Within PET-MAD-S 1.6 (machine-learned potential), tetragonal Al2 As4 Mg1 Sn1 in I-42m, No. 121 is found to have an E_form of -0.49 eV/atom.